We ran HSE06+SOC on electrons in half-Heusler ScPdSb (space group F-43m) and found that its peak relaxation-time-normalized power factor at 300 K is 21 ×10¹⁰ W/(m K² s), its peak relaxation-time-normalized power factor at 600 K is 53 ×10¹⁰ W/(m K² s) and its peak relaxation-time-normalized power factor at 900 K is 89 ×10¹⁰ W/(m K² s).

We ran r²SCAN+SOC on CB electrons in antiperovskite Nd3InC (remark: The undoped crystal's own electrons and holes change the coefficient by 10 μV/K or more up to 10²¹ per cm³ at 300 K, up to 10²¹ at 600 K and up to 10²¹ at 900 K, and the second set's often at heavier doping and lower temperature too. Those values, of which some even have their sign reversed, hang on the overlap, and on giving electrons and holes the same relaxation time. r2SCAN can close a real gap. In the DFT code and without spin-orbit coupling, HSE06 gives these bands no gap) and found that its peak relaxation-time-normalized power factor at 300 K is 4.5 ×10¹⁰ W/(m K² s), its peak relaxation-time-normalized power factor at 600 K is 7.2 ×10¹⁰ W/(m K² s) and its peak relaxation-time-normalized power factor at 900 K is 4.0 ×10¹⁰ W/(m K² s).

When CB electrons in orthorhombic AgTaS3 (space group No. 63) is calculated with r²SCAN+SOC (remark: The undoped crystal's own electrons and holes change the coefficient by 10 μV/K or more up to 10¹⁹ per cm³ at 300 K, up to 10²⁰ at 600 K and up to 10²⁰ at 900 K, and the second set's often at heavier doping and lower temperature too. Those values, of which some even have their sign reversed, hang on the gap, and on giving electrons and holes the same relaxation time. r2SCAN usually makes a gap too narrow. HSE06 gives these bands a gap of 0.41 eV), the peak relaxation-time-normalized power factor at 300 K is 3.1 ×10¹⁰ W/(m K² s), the peak relaxation-time-normalized power factor at 600 K is 10 ×10¹⁰ W/(m K² s) and the peak relaxation-time-normalized power factor at 900 K is 19 ×10¹⁰ W/(m K² s).

We ran r²SCAN+SOC on holes in orthorhombic Ag2HgGeSe2S2 (space group No. 42) (remark: The undoped crystal's own electrons and holes change the coefficient by 10 μV/K or more up to 10¹⁸ per cm³ at 300 K, up to 10¹⁹ at 600 K and up to 10²⁰ at 900 K, and the second set's often at heavier doping and lower temperature too. Those values, of which some even have their sign reversed, hang on the gap, and on giving electrons and holes the same relaxation time. r2SCAN usually makes a gap too narrow. HSE06 gives these bands a gap of 0.82 eV) and found that its peak relaxation-time-normalized power factor at 300 K is 20 ×10¹⁰ W/(m K² s), its peak relaxation-time-normalized power factor at 600 K is 44 ×10¹⁰ W/(m K² s) and its peak relaxation-time-normalized power factor at 900 K is 62 ×10¹⁰ W/(m K² s).